Relaxed structures from a DFT study of a Si vacancy near the interface of Si2N2O on Si(001)

They can include metastable forms and reference structures, such as a clean host or a free molecule. Learned potentials proposed many of the starting structures, and made any amorphous part.

A periodic cell (H8N50O25Si160, charge -2), relaxed in r2SCAN:
243
Lattice="11.5491 0 0 0 11.5491 0 -0.0578 0.2343 28.0609" pbc="T T T"
O 7.343 7.466 0.097
N 11.318 0.236 0.162
N 3.492 3.331 0.35
Si 9.481 3.915 0.728
Si 6.532 11.485 0.669
Si 1.374 0.331 0.894
Si 5.093 3.697 0.923
Si 5.884 7.633 0.871
Si 1.362 7.771 0.916
Si 9.693 0.1 0.986
Si 10.481 7.805 1.002
Si 2.074 4.025 1.147
Si 1.896 9.813 2.044
Si 5.811 1.808 2.099
Si 9.625 5.869 2.088
Si 5.96 9.649 2.098
Si 9.527 2.065 2.248
Si 5.586 5.707 2.187
Si 9.756 9.676 2.253
Si 1.672 2.084 2.41
Si 1.928 5.984 2.371
Si 7.643 5.815 3.45
Si 3.902 9.761 3.379
Si 3.808 1.921 3.484
Si 7.625 1.988 3.583
Si 11.48 5.778 3.603
Si 7.788 9.624 3.568
Si 0.093 9.75 3.622
Si 11.362 2.038 3.738
Si 3.834 5.926 3.703
Si 3.842 0.051 4.892
Si 3.842 3.872 4.885
Si 7.676 3.929 4.901
Si 7.689 7.711 4.917
Si -0.005 7.768 4.927
Si 3.882 7.902 4.924
Si 7.709 11.586 4.912
Si 11.523 0.08 5.021
Si 11.484 3.941 5.051
Si 1.94 0.078 6.306
Si 5.777 0.072 6.263
Si 1.935 3.89 6.284
Si 5.754 3.913 6.266
Si 9.55 3.925 6.344
Si 1.938 7.79 6.281
Si 5.782 7.813 6.312
Si 9.614 7.755 6.301
Si 9.589 11.598 6.341
Si 1.952 5.828 7.614
Si 5.76 5.833 7.617
Si 1.939 1.996 7.676
Si 5.788 1.993 7.653
Si 9.602 1.989 7.686
Si 9.601 5.839 7.682
Si 1.92 9.707 7.665
Si 5.786 9.746 7.672
Si 9.594 9.679 7.689
Si -0.002 1.995 9.027
Si 3.861 2.008 9.033
Si 0.019 5.799 8.982
Si 3.857 5.813 8.992
Si 7.663 5.812 9.013
Si 0 9.696 9.031
Si 3.855 9.74 9.029
Si 7.698 1.992 9.065
Si 7.685 9.735 9.07
Si 0.013 7.723 10.319
Si 7.633 7.749 10.322
Si 3.874 7.759 10.29
Si 0.007 0.086 10.402
Si 3.828 0.114 10.439
Si 0.024 3.905 10.413
Si 3.865 3.92 10.418
Si 7.746 3.912 10.445
Si 7.726 0.102 10.483
Si 1.975 7.748 11.626
Si 9.582 7.701 11.586
Si 5.735 7.736 11.706
Si 1.89 0.139 11.823
Si 5.761 0.129 11.797
Si 1.936 3.912 11.799
Si 5.798 3.905 11.779
Si 9.693 3.878 11.849
Si 9.692 11.644 11.833
Si 1.835 9.639 12.99
Si 9.633 9.571 12.956
Si 5.686 9.677 13.016
Si 5.824 5.833 13.115
Si 1.953 5.898 13.072
Si 9.679 5.901 13.085
Si 5.809 2.041 13.235
Si 9.83 1.975 13.312
Si 1.921 2.055 13.277
Si 7.672 9.567 14.225
Si 11.497 9.085 14.301
Si 3.724 9.704 14.344
Si 0.059 6.442 14.363
Si 7.806 1.98 14.529
Si 3.893 5.764 14.455
Si 7.759 5.855 14.487
Si 3.868 2.005 14.643
Si 0.171 2.168 14.902
Si 3.883 7.762 15.638
Si 7.573 11.424 15.589
Si 0.063 4.473 15.729
Si 7.763 7.825 15.794
Si 7.862 3.944 15.89
Si 3.692 11.495 15.861
Si 3.826 3.99 16.062
Si 11.228 10.273 16.296
Si 1.49 0.231 16.851
Si 5.747 10.709 16.859
Si 5.724 8.185 17.042
Si 9.746 8.539 17.017
Si 5.918 3.69 17.194
Si 9.803 4.543 17.227
Si 9.216 11.126 17.183
Si 1.802 4.648 17.293
Si 2.329 7.732 17.35
O 9.315 1.049 17.975
N 2.07 9.196 18.029
N 1.778 6.261 18.099
N 6.079 2.199 18.229
H 10.143 3.513 18.239
N 8.911 9.691 18.181
Si 9.836 6.688 18.379
O 5.311 7.259 18.408
N 1.797 0.76 18.508
O 1.413 3.557 18.473
N 6.295 4.696 18.627
Si 6.108 0.496 18.694
N 8.282 7.178 19.004
Si 1.655 2.259 19.395
Si 5.493 5.981 19.42
Si 8.832 1.459 19.455
Si 6.621 3.253 19.482
Si 8.217 8.842 19.51
Si 3.214 0.341 19.584
Si 1.64 9.391 19.634
N 4.789 11.236 19.589
Si 1.107 6.54 19.738
N 11.012 6.998 19.677
N 7.469 0.475 19.843
H 7.962 6.583 19.761
N 3.307 2.056 19.906
N 8.223 3.015 19.948
N 4.104 5.14 20.023
O 6.736 9.358 19.984
O 0.044 9.604 19.95
O 10.089 1.173 20.444
N 2.057 7.882 20.429
N 2.431 10.651 20.534
Si 4.085 3.387 20.634
Si 10.813 8.387 20.709
Si 5.431 10.024 20.739
O 5.675 3.075 20.811
N 1.336 5.292 20.823
O 6.269 6.504 20.817
N 0.771 2.5 20.943
N 9.183 8.738 20.962
Si 2.997 5.457 21.276
N 4.677 8.589 21.454
Si 7.465 0.323 21.559
Si 10.808 2.076 21.587
Si 8.394 3.257 21.663
O 10.001 3.5 21.796
Si 1.335 3.883 21.807
Si 3.035 8.111 21.847
N 3.055 3.847 21.883
N 5.991 11.14 21.967
H 7.634 4.419 22.107
Si 5.885 7.464 22.101
O 11.493 8.237 22.187
Si 2.378 10.792 22.215
N 8.682 10.966 22.326
N 8.003 1.759 22.468
Si 8.655 9.281 22.49
N 3.027 6.563 22.562
O 3.576 0.188 22.663
N 7.133 8.48 22.773
O 1.044 11.431 22.824
N 2.553 9.289 22.974
Si 5.09 0.329 23.189
N 10.718 1.422 23.208
Si 9.102 0.711 23.392
N 5.142 2.036 23.374
H 6.025 2.527 23.397
N 0.791 4.249 23.453
N 5.368 6.375 23.46
H 6.741 8.827 23.648
Si 11.084 8.088 23.746
Si 0.783 1.084 23.878
O 7.942 6.056 23.852
N 10.53 6.505 23.935
N 9.707 9.125 23.927
N 2.179 2.115 23.963
Si 3.768 5.964 24.016
Si 3.854 2.603 24.299
Si 11.313 5.11 24.433
N 3.477 4.306 24.457
Si 6.521 5.967 24.599
Si 2.177 9.387 24.632
Si 1.871 3.666 24.683
Si 9.203 5.95 24.815
N 0.873 8.227 24.842
N 5.361 11.358 24.79
N 8.495 11.57 24.898
N 9.865 4.363 25.019
H 1.766 10.718 24.959
H 5.186 10.41 25.094
O 6.541 4.468 25.219
Si 9.181 10.041 25.284
O 0.537 0.717 25.441
N 3.207 6.782 25.429
O 3.447 9.301 25.716
O 6.427 7.111 25.764
N 0.662 5.546 25.884
Si 1.506 6.997 25.881
N 4.108 2.069 25.966
Si 5.399 0.967 26.057
N 6.843 1.954 26.133
O 8.051 9.201 26.116
O 8.909 6.698 26.228
N 9.774 1.747 26.316
N 1.609 3.237 26.345
O 10.39 10.498 26.282
Si 8.24 0.986 26.364
Si 9.746 3.442 26.447
Si 10.957 0.486 26.543
Si 6.859 3.622 26.595
Si 7.686 7.708 26.602
Si 3.544 7.96 26.651
Si 2.927 2.431 27.148
Si 0.784 4.427 27.269
N 8.352 3.887 27.362
N 1.983 7.696 27.392
O 5.448 11.642 27.441
O 5.761 4.233 27.569
N 10.771 3.99 27.695
O 4.716 8.045 27.725
H 10.015 8.181 27.651
O 2.395 1.006 27.78
N 8.133 0.29 27.995

A periodic cell (H8N50O25Si160, charge +1, net moment 1 μB), relaxed in r2SCAN:
243
Lattice="11.5491 0 0 0 11.5491 0 -0.0578 0.2343 28.0609" pbc="T T T"
O 7.311 7.439 0.094
N 11.335 0.234 0.155
N 3.497 3.359 0.344
Si 6.521 11.493 0.647
Si 9.492 3.904 0.716
Si 5.84 7.659 0.823
Si 1.392 0.357 0.88
Si 5.098 3.716 0.918
Si 1.396 7.805 0.88
Si 9.708 0.104 0.982
Si 10.499 7.808 0.99
Si 2.075 4.043 1.137
Si 1.921 9.832 2.045
Si 5.817 1.822 2.099
Si 9.641 5.869 2.086
Si 5.967 9.656 2.089
Si 5.572 5.735 2.173
Si 9.543 2.065 2.258
Si 9.778 9.679 2.252
Si 1.688 2.103 2.414
Si 1.95 6.007 2.356
Si 7.65 5.825 3.446
Si 3.924 9.768 3.399
Si 3.827 1.926 3.498
Si 7.638 1.991 3.591
Si 11.503 5.786 3.604
Si 7.802 9.623 3.566
Si 0.116 9.759 3.624
Si 3.845 5.931 3.713
Si 11.383 2.052 3.754
Si 3.871 0.059 4.91
Si 3.874 3.88 4.904
Si 7.696 3.938 4.91
Si 7.717 7.713 4.924
Si 0.025 7.775 4.933
Si 3.912 7.901 4.944
Si 7.733 11.588 4.92
Si 0 0.086 5.029
Si 11.515 3.956 5.069
Si 1.968 0.08 6.319
Si 5.809 0.076 6.287
Si 1.969 3.892 6.305
Si 5.791 3.918 6.302
Si 1.969 7.792 6.299
Si 5.823 7.81 6.34
Si 9.645 7.757 6.317
Si 9.617 0.054 6.355
Si 9.577 3.942 6.363
Si 2.003 5.829 7.643
Si 1.976 1.993 7.697
Si 5.829 1.992 7.7
Si 9.634 1.996 7.707
Si 5.816 5.834 7.675
Si 9.643 5.85 7.723
Si 1.957 9.709 7.684
Si 5.831 9.748 7.702
Si 9.633 9.685 7.713
Si 0.037 1.989 9.047
Si 0.076 5.801 9.015
Si 3.902 5.817 9.039
Si 3.894 9.739 9.05
Si 3.889 1.999 9.072
Si 7.752 1.991 9.12
Si 7.726 5.832 9.097
Si 0.042 9.697 9.052
Si 7.732 9.743 9.107
Si 0.086 7.729 10.349
Si 3.928 7.771 10.332
Si 0.086 3.894 10.439
Si 7.694 7.789 10.408
Si 0.05 11.63 10.431
Si 3.867 0.1 10.477
Si 7.787 0.094 10.544
Si 3.919 3.912 10.456
Si 7.796 3.905 10.516
Si 9.681 7.726 11.646
Si 2.038 7.77 11.682
Si 5.8 0.133 11.838
Si 1.993 3.898 11.841
Si 5.84 3.897 11.844
Si 5.771 7.773 11.78
Si 1.918 0.11 11.871
Si 9.779 3.867 11.899
Si 9.777 11.606 11.912
Si 2.018 5.901 13.097
Si 9.711 5.905 13.107
Si 9.752 9.543 13.102
Si 1.893 9.637 13.103
Si 5.703 9.722 13.104
Si 5.839 5.844 13.157
Si 2.038 2.024 13.321
Si 5.875 2.018 13.301
Si 9.898 1.947 13.377
Si 7.725 9.532 14.244
Si 0.107 6.42 14.371
Si 3.917 5.805 14.525
Si 7.786 5.805 14.488
Si 0.08 9.026 14.531
Si 3.749 9.81 14.496
Si 7.89 1.939 14.589
Si 3.95 2.016 14.739
Si 0.284 2.247 14.913
Si 7.844 11.356 15.628
Si 3.816 7.829 15.704
Si 0.079 4.503 15.787
Si 7.678 7.759 15.767
Si 7.889 3.915 15.909
Si 3.859 4.014 16.112
Si 3.969 11.586 16.121
Si 0.056 10.055 16.735
Si 6.013 10.653 16.909
Si 9.595 8.422 16.994
Si 1.975 7.74 17.143
Si 5.7 8.158 17.083
Si 1.148 0.782 17.238
Si 5.952 3.655 17.209
Si 9.799 4.494 17.266
Si 1.823 4.669 17.314
Si 9.378 10.982 17.384
N 2.847 0.267 17.494
N 1.248 9.145 17.807
N 1.681 6.306 18.017
O 9.386 0.944 18.076
N 6.127 2.137 18.193
H 10.156 3.425 18.232
N 8.878 9.563 18.245
Si 9.791 6.618 18.415
O 5.32 7.219 18.409
O 1.371 3.721 18.558
N 6.3 4.645 18.642
Si 6.196 0.45 18.725
N 8.236 7.082 19.033
Si 3.314 0.295 19.228
Si 1.374 2.295 19.347
Si 5.46 5.925 19.41
Si 8.839 1.434 19.531
Si 6.574 3.188 19.493
Si 1.398 9.451 19.53
N 10.972 7.026 19.648
Si 8.168 8.729 19.58
N 4.851 11.214 19.571
N 3.081 1.979 19.655
Si 1.07 6.584 19.685
H 7.905 6.456 19.761
N 7.504 0.428 19.889
N 4.029 5.093 19.894
N 8.17 2.977 20.001
O 6.712 9.311 19.978
O 11.427 9.656 20.067
N 2.042 7.984 20.219
N 2.259 10.803 20.186
Si 3.916 3.29 20.448
O 10.072 1.173 20.533
O 5.49 2.931 20.691
Si 5.445 10.021 20.747
N 1.305 5.38 20.805
O 6.189 6.459 20.819
Si 10.726 8.345 20.755
N 0.636 2.594 20.936
N 9.098 8.63 21.031
Si 2.993 5.426 21.204
N 4.653 8.595 21.401
Si 7.472 0.281 21.609
Si 10.736 2.119 21.675
Si 8.305 3.227 21.726
Si 3.004 8.139 21.704
N 2.974 3.796 21.753
Si 1.258 3.952 21.773
O 9.895 3.524 21.884
Si 2.307 10.889 21.95
N 5.998 11.105 21.983
H 7.451 4.341 22.124
Si 5.834 7.449 22.097
O 11.476 8.153 22.172
O 3.575 0.204 22.378
N 3.044 6.591 22.443
N 8.697 10.928 22.352
N 7.974 1.716 22.516
Si 8.602 9.247 22.547
O 1.025 11.553 22.64
N 2.44 9.367 22.731
N 7.064 8.477 22.792
Si 5.017 0.34 23.116
N 10.691 1.429 23.269
N 5.109 2.041 23.316
Si 9.09 0.677 23.438
H 6.017 2.481 23.389
N 0.773 4.277 23.439
N 5.341 6.371 23.445
H 6.633 8.841 23.643
Si 11.06 8.059 23.738
O 7.917 6.03 23.84
Si 0.788 1.069 23.855
N 2.183 2.1 23.941
N 10.496 6.491 23.943
N 9.687 9.091 23.946
Si 3.736 5.981 23.957
Si 3.858 2.621 24.271
N 3.452 4.316 24.354
Si 2.169 9.407 24.437
Si 11.297 5.117 24.455
Si 1.866 3.654 24.633
Si 6.494 5.955 24.591
N 0.902 8.234 24.744
N 5.23 11.387 24.733
Si 9.171 5.918 24.815
H 1.796 10.749 24.764
N 8.471 11.529 24.926
N 9.86 4.342 25.024
H 5.078 10.434 25.038
O 6.521 4.458 25.216
Si 9.176 10.009 25.314
O 0.557 0.667 25.418
N 3.186 6.769 25.389
O 3.451 9.282 25.51
O 6.401 7.107 25.746
Si 1.498 7.031 25.849
N 4.124 2.125 25.947
N 0.62 5.601 25.904
Si 5.381 0.976 26.021
N 6.845 1.941 26.109
O 8.05 9.174 26.145
O 8.87 6.656 26.233
N 9.784 1.717 26.304
N 1.619 3.283 26.311
O 10.399 10.474 26.288
Si 8.239 0.973 26.373
Si 9.754 3.411 26.445
Si 10.974 0.462 26.53
Si 6.861 3.609 26.587
Si 7.66 7.679 26.6
Si 3.545 8.008 26.553
Si 2.935 2.474 27.124
Si 0.78 4.453 27.253
N 1.991 7.78 27.334
N 8.359 3.85 27.363
O 5.452 11.642 27.403
O 5.784 4.236 27.576
O 4.706 8.13 27.647
H 10.018 8.163 27.641
N 10.783 3.964 27.692
O 2.401 1.05 27.763
N 8.133 0.298 28.011

A periodic cell (H8N50O25Si160, charge -4), relaxed in r2SCAN:
243
Lattice="11.5491 0 0 0 11.5491 0 -0.0578 0.2343 28.0609" pbc="T T T"
O 7.334 7.47 0.093
N 11.319 0.234 0.157
N 3.485 3.324 0.31
Si 9.478 3.919 0.731
Si 6.54 11.492 0.686
Si 1.375 0.33 0.894
Si 5.077 3.682 0.93
Si 5.873 7.628 0.874
Si 1.359 7.766 0.902
Si 9.693 0.107 0.994
Si 10.488 7.809 0.997
Si 2.081 4.021 1.131
Si 1.897 9.81 2.032
Si 5.808 1.806 2.1
Si 9.64 5.874 2.074
Si 5.949 9.652 2.088
Si 9.536 2.078 2.247
Si 5.6 5.697 2.175
Si 9.752 9.681 2.252
Si 1.681 2.09 2.403
Si 1.926 5.986 2.353
Si 7.652 5.84 3.424
Si 3.902 9.768 3.368
Si 3.813 1.948 3.483
Si 7.627 2.006 3.576
Si 11.484 5.808 3.599
Si 7.781 9.639 3.561
Si 0.094 9.759 3.62
Si 11.371 2.051 3.732
Si 3.838 5.942 3.683
Si 3.841 0.062 4.882
Si 7.705 0.054 4.91
Si 3.846 3.903 4.885
Si 7.684 3.965 4.887
Si 7.697 7.726 4.919
Si 0.002 7.785 4.944
Si 3.887 7.915 4.92
Si 11.528 0.094 5.021
Si 11.494 3.966 5.044
Si 1.947 0.095 6.307
Si 5.769 0.089 6.262
Si 9.588 0.073 6.34
Si 1.943 3.927 6.287
Si 5.767 3.968 6.26
Si 9.557 3.963 6.336
Si 1.951 7.814 6.287
Si 5.791 7.833 6.308
Si 9.617 7.784 6.31
Si 5.782 2.036 7.618
Si 1.967 5.862 7.63
Si 5.779 5.878 7.643
Si 1.944 2.025 7.664
Si 9.604 2.024 7.672
Si 9.614 5.87 7.692
Si 1.931 9.728 7.67
Si 9.6 9.705 7.691
Si 5.784 9.754 7.671
Si 0.004 2.029 9.01
Si 7.681 2.035 9.031
Si 3.875 2.056 9.012
Si 0.034 5.842 8.995
Si 3.87 5.856 9.025
Si 7.685 5.876 9.048
Si 0.008 9.727 9.035
Si 3.863 9.752 9.04
Si 7.683 9.758 9.067
Si 0.036 7.76 10.343
Si 0.019 0.126 10.389
Si 7.712 0.147 10.439
Si 3.862 0.159 10.394
Si 0.023 3.938 10.406
Si 3.854 3.945 10.432
Si 7.693 3.941 10.428
Si 3.872 7.792 10.355
Si 7.698 7.815 10.393
Si 1.958 7.803 11.703
Si 5.77 7.766 11.74
Si 9.667 7.825 11.691
Si 1.945 0.2 11.758
Si 5.769 0.157 11.789
Si 9.666 0.153 11.776
Si 1.928 3.929 11.818
Si 5.77 3.897 11.82
Si 9.641 3.918 11.771
Si 9.602 5.906 13.041
Si 5.768 9.721 13.034
Si 1.901 9.764 12.984
Si 5.764 5.842 13.136
Si 1.926 5.912 13.115
Si 9.813 9.739 13.057
Si 9.781 2.041 13.216
Si 5.772 2.012 13.3
Si 1.859 2.057 13.277
Si 7.785 9.594 14.22
Si 3.798 9.739 14.338
Si 11.493 6.091 14.394
Si 7.836 1.922 14.541
Si 3.85 5.833 14.525
Si 7.709 5.803 14.47
Si 0.169 10.163 14.494
Si 3.785 1.983 14.692
Si 0.027 1.951 14.811
Si -0.032 8.136 15.587
Si 0.004 4.214 15.733
Si 3.751 7.846 15.732
Si 7.618 7.781 15.729
Si 7.918 11.364 15.676
Si 7.846 3.897 15.886
Si 3.663 11.46 15.926
Si 3.785 4.002 16.074
Si 5.893 10.732 16.815
Si 9.575 8.246 16.914
Si 1.77 7.87 17.05
Si 5.648 8.209 17.037
Si 5.893 3.675 17.179
Si 1.24 11.036 17.21
Si 9.777 4.428 17.267
Si 1.732 4.644 17.274
Si 9.769 11.057 17.339
O 9.361 0.992 18.047
N 1.639 6.299 18.007
N 1.722 9.42 17.978
N 9.117 9.554 18.14
N 6.077 2.188 18.223
H 10.075 3.361 18.249
Si 9.758 6.568 18.427
O 5.321 7.274 18.417
O 1.399 3.521 18.463
N 1.724 0.625 18.559
N 6.291 4.685 18.611
Si 6.124 0.482 18.673
N 8.244 7.108 19.093
Si 1.606 2.184 19.344
Si 5.48 5.972 19.387
Si 8.823 1.446 19.483
Si 6.606 3.246 19.472
Si 8.274 8.799 19.492
Si 3.211 0.309 19.569
Si 1.085 6.547 19.648
N 10.991 7.033 19.647
N 4.797 11.216 19.559
Si 1.58 9.438 19.672
N 3.274 2.026 19.845
N 7.458 0.471 19.857
H 7.921 6.596 19.906
O 6.789 9.365 19.946
N 8.201 3.004 19.97
N 4.074 5.125 19.952
O 0.024 9.655 20.111
N 2.071 7.901 20.323
O 10.052 1.151 20.505
Si 4.045 3.371 20.563
N 2.478 10.619 20.561
Si 10.803 8.363 20.736
Si 5.458 10.011 20.698
O 5.633 3.068 20.785
N 1.312 5.312 20.766
O 6.223 6.46 20.824
N 0.737 2.495 20.916
N 9.179 8.719 20.983
Si 2.977 5.446 21.208
N 4.69 8.585 21.412
Si 7.453 0.313 21.566
Si 10.796 2.074 21.605
Si 8.37 3.242 21.68
Si 1.303 3.895 21.747
O 9.977 3.493 21.82
N 3.022 3.837 21.819
Si 3.04 8.11 21.774
N 5.98 11.119 21.957
H 7.602 4.398 22.126
Si 5.87 7.448 22.088
O 11.502 8.15 22.196
Si 2.383 10.768 22.231
N 8.665 10.954 22.336
N 7.984 1.746 22.489
N 3.04 6.558 22.488
Si 8.64 9.27 22.495
O 3.57 11.701 22.724
N 7.119 8.463 22.767
O 1.038 11.414 22.814
N 2.545 9.245 22.948
Si 5.097 0.305 23.194
N 10.712 1.411 23.221
Si 9.092 0.697 23.4
N 5.131 2.016 23.355
H 6.009 2.516 23.372
N 0.779 4.256 23.414
N 5.356 6.376 23.455
H 6.717 8.81 23.638
Si 11.073 8.063 23.751
Si 0.777 1.065 23.874
N 2.164 2.107 23.937
O 7.927 6.042 23.857
N 10.505 6.49 23.946
N 9.708 9.115 23.921
Si 3.75 5.956 23.968
Si 3.841 2.585 24.275
N 3.464 4.295 24.406
Si 11.298 5.093 24.418
Si 1.857 3.66 24.646
Si 6.502 5.964 24.601
Si 2.18 9.346 24.61
Si 9.185 5.923 24.823
N 0.863 8.209 24.839
N 5.391 11.348 24.794
H 1.777 10.684 24.921
N 8.495 11.556 24.903
N 9.855 4.34 25.008
H 5.213 10.402 25.104
O 6.517 4.469 25.224
Si 9.185 10.031 25.284
O 0.547 0.686 25.436
N 3.194 6.768 25.39
O 3.453 9.277 25.693
O 6.418 7.116 25.756
N 4.101 2.054 25.94
N 0.655 5.527 25.863
Si 1.5 6.975 25.87
Si 5.405 0.966 26.056
N 6.848 1.953 26.115
O 8.056 9.184 26.107
O 8.89 6.673 26.235
N 9.782 1.733 26.301
N 1.599 3.226 26.31
O 10.397 10.484 26.277
Si 8.242 0.98 26.365
Si 9.744 3.426 26.444
Si 10.963 0.474 26.542
Si 6.856 3.615 26.596
Si 7.679 7.698 26.604
Si 3.546 7.935 26.631
Si 2.918 2.423 27.123
N 8.352 3.876 27.349
Si 0.782 4.41 27.256
N 1.989 7.673 27.375
O 5.456 11.659 27.446
O 5.757 4.211 27.574
N 10.768 3.983 27.684
O 4.715 8.024 27.706
H 10 8.198 27.651
O 2.382 1.002 27.761
N 8.139 0.294 27.989

A periodic cell (H8N50O25Si160, charge -3, net moment 1 μB), relaxed in r2SCAN:
243
Lattice="11.5491 0 0 0 11.5491 0 -0.0578 0.2343 28.0609" pbc="T T T"
O 7.352 7.482 0.104
N 11.325 0.23 0.157
N 3.498 3.33 0.347
Si 9.487 3.908 0.728
Si 6.54 11.487 0.669
Si 1.377 0.335 0.887
Si 5.096 3.692 0.924
Si 5.887 7.634 0.867
Si 1.369 7.774 0.908
Si 9.7 0.098 0.979
Si 10.489 7.805 0.994
Si 2.081 4.023 1.142
Si 1.898 9.814 2.036
Si 5.813 1.804 2.1
Si 9.633 5.868 2.075
Si 5.958 9.65 2.091
Si 9.53 2.06 2.249
Si 5.593 5.705 2.178
Si 9.757 9.674 2.247
Si 1.677 2.086 2.407
Si 1.929 5.985 2.362
Si 7.65 5.817 3.433
Si 3.901 9.757 3.369
Si 3.811 1.921 3.482
Si 7.626 1.985 3.584
Si 11.481 5.781 3.594
Si 7.786 9.62 3.561
Si 0.095 9.747 3.613
Si 11.366 2.035 3.735
Si 3.835 5.928 3.688
Si 3.836 0.042 4.882
Si 3.839 3.88 4.873
Si 7.677 3.939 4.889
Si 7.687 7.704 4.911
Si -0.006 7.766 4.922
Si 3.877 7.899 4.914
Si 7.701 11.578 4.91
Si 11.52 0.073 5.013
Si 11.485 3.945 5.042
Si 1.936 0.068 6.298
Si 5.763 0.057 6.257
Si 1.934 3.896 6.275
Si 5.753 3.935 6.25
Si 9.55 3.934 6.332
Si 1.937 7.785 6.274
Si 5.776 7.803 6.301
Si 9.612 7.753 6.294
Si 9.585 11.591 6.332
Si 5.77 2.004 7.607
Si 1.949 5.829 7.614
Si 5.747 5.842 7.634
Si 1.932 1.994 7.653
Si 9.595 1.99 7.661
Si 9.602 5.843 7.68
Si 1.913 9.697 7.658
Si 5.77 9.72 7.666
Si 9.587 9.673 7.683
Si -0.009 1.995 9
Si 3.86 2.02 8.996
Si 7.671 1.994 9.009
Si 0.021 5.803 8.985
Si 3.835 5.818 9.018
Si 7.666 5.835 9.015
Si -0.007 9.687 9.024
Si 3.842 9.712 9.028
Si 7.67 9.714 9.056
Si 0.018 7.72 10.334
Si 3.839 7.753 10.345
Si -0.003 0.089 10.373
Si 3.849 0.123 10.374
Si 7.678 0.107 10.414
Si 0.01 3.898 10.398
Si 3.833 3.901 10.421
Si 7.686 3.9 10.389
Si 7.663 7.757 10.363
Si 1.927 0.159 11.734
Si 5.741 7.719 11.716
Si 9.629 7.728 11.652
Si 1.93 7.757 11.71
Si 9.63 11.641 11.742
Si 5.745 0.118 11.778
Si 1.908 3.894 11.817
Si 5.771 3.875 11.77
Si 9.62 3.885 11.75
Si 9.668 9.649 12.982
Si 1.915 9.74 12.974
Si 5.707 9.669 13.004
Si 5.769 5.795 13.106
Si 9.59 5.843 13.055
Si 1.934 5.861 13.123
Si 5.751 2.013 13.241
Si 9.679 1.98 13.175
Si 1.9 1.995 13.269
Si 7.691 9.546 14.219
Si 0.038 9.845 14.347
Si 11.497 5.979 14.393
Si 3.779 9.689 14.364
Si 7.76 1.941 14.53
Si 3.879 5.775 14.501
Si 7.692 5.782 14.472
Si -0.025 2.012 14.709
Si 3.825 1.991 14.689
Si 7.732 11.375 15.605
Si 3.772 7.763 15.708
Si 7.611 7.754 15.749
Si 0.026 7.971 15.68
Si 0.005 4.162 15.844
Si 7.822 3.894 15.907
Si 3.868 11.471 15.866
Si 0.007 11.518 16.009
Si 3.794 3.98 16.092
Si 9.588 8.228 16.901
Si 5.875 10.701 16.89
Si 5.638 8.182 17.049
Si 1.886 7.784 17.125
Si 5.887 3.676 17.222
Si 9.458 11.129 17.198
Si 9.739 4.426 17.312
Si 1.772 4.586 17.368
O 9.29 1.015 18.021
N 1.673 6.212 18.038
N 2.011 9.189 17.982
N 9.117 9.598 18.051
N 6.085 2.209 18.26
H 10.056 3.356 18.279
O 5.325 7.28 18.429
Si 9.773 6.591 18.464
O 1.438 3.535 18.57
N 6.293 4.707 18.618
Si 6.121 0.509 18.722
N 1.762 0.699 18.667
N 8.257 7.169 19.08
Si 1.702 2.18 19.442
Si 5.481 5.988 19.421
Si 8.836 1.471 19.496
Si 6.625 3.281 19.507
Si 8.292 8.864 19.469
Si 3.181 0.336 19.568
Si 1.685 9.413 19.573
N 4.806 11.232 19.551
Si 1.117 6.538 19.686
N 11.01 7.021 19.655
N 7.476 0.494 19.875
H 7.899 6.686 19.899
O 6.801 9.4 19.923
N 3.379 2.063 19.97
N 8.227 3.033 19.976
N 4.092 5.159 20.004
O 0.103 9.639 19.996
N 2.071 7.868 20.388
O 10.092 1.193 20.479
N 2.559 10.557 20.566
Si 4.097 3.408 20.656
Si 10.867 8.412 20.696
Si 5.445 10.029 20.689
N 1.321 5.317 20.823
O 6.271 6.478 20.827
O 5.708 3.161 20.855
N 9.237 8.804 20.929
N 0.794 2.509 21.004
Si 2.985 5.491 21.252
N 4.711 8.587 21.423
Si 7.456 0.332 21.583
Si 10.832 2.094 21.611
Si 8.399 3.266 21.693
O 10.003 3.507 21.834
Si 1.346 3.911 21.805
Si 3.046 8.127 21.798
N 3.065 3.897 21.898
N 5.985 11.129 21.961
H 7.652 4.431 22.146
Si 5.894 7.464 22.09
O -0.045 8.205 22.188
Si 2.401 10.768 22.212
N 8.676 10.978 22.341
N 8 1.767 22.496
N 3.048 6.587 22.545
Si 8.678 9.293 22.464
N 7.164 8.475 22.739
O 3.569 11.712 22.749
O 1.058 11.422 22.808
N 2.571 9.265 22.976
Si 5.097 0.308 23.196
N 10.726 1.419 23.227
Si 9.112 0.717 23.399
N 5.156 2.019 23.378
H 6.032 2.52 23.352
N 0.809 4.278 23.472
N 5.378 6.39 23.466
H 6.759 8.86 23.594
Si 11.096 8.085 23.742
Si 0.8 1.073 23.865
O 7.949 6.07 23.87
N 9.724 9.132 23.913
N 2.19 2.117 23.965
Si 3.77 5.971 23.993
N 10.533 6.508 23.956
Si 3.866 2.603 24.284
N 3.497 4.309 24.463
Si 11.322 5.117 24.453
Si 6.523 5.974 24.606
Si 2.193 9.374 24.621
Si 1.889 3.665 24.671
Si 9.208 5.948 24.83
N 0.876 8.229 24.849
N 5.4 11.348 24.8
N 8.508 11.567 24.906
N 9.872 4.362 25.032
H 1.781 10.705 24.951
H 5.191 10.408 25.11
O 6.553 4.475 25.228
Si 9.195 10.037 25.273
O 0.556 0.712 25.439
N 3.205 6.777 25.425
O 3.462 9.299 25.717
O 6.429 7.111 25.781
N 0.641 5.568 25.921
Si 1.507 7.002 25.885
N 4.117 2.066 25.961
Si 5.411 0.967 26.052
N 6.855 1.954 26.138
O 8.072 9.193 26.114
N 9.785 1.741 26.322
N 1.618 3.25 26.34
O 8.909 6.686 26.251
O 10.403 10.491 26.279
Si 8.25 0.981 26.361
Si 10.971 0.479 26.531
Si 9.757 3.434 26.452
Si 6.87 3.62 26.595
Si 7.694 7.708 26.606
Si 3.554 7.955 26.642
Si 2.935 2.435 27.134
Si 0.788 4.429 27.27
N 8.362 3.879 27.368
N 1.996 7.701 27.394
O 5.452 11.654 27.448
O 5.774 4.226 27.577
H 10.02 8.189 27.646
N 10.782 3.972 27.707
O 4.72 8.039 27.725
O 2.398 1.014 27.779
N 8.14 0.287 27.997
